We ran PET-OMAD-S (machine-learned potential) on La₄SbP₂S [P2/m] and found that its lowest zone-centre optic mode frequency (negative when imaginary) is 60.29 1/cm.